alpha-quartz silica, Zr_Si–C_O
functional: HSE06 hybrid DFT
net spin moment (charge 0): 2 μB

theta-alumina, H_i–v_O
functional: HSE06 hybrid DFT
remark: the atom fills the vacancy
net spin moment (charge +1): 0 μB

4H-silicon carbide (P6_3mc), Ga_Si–As_Si
functional: HSE06 hybrid DFT
net spin moment (charge 0): 0 μB

hexagonal gallium nitride, Li_Ga–Fe_Ga
functional: HSE06 hybrid DFT
net spin moment (charge +1): 6 μB
net spin moment (charge -1): 4 μB
net spin moment (charge -2): 5 μB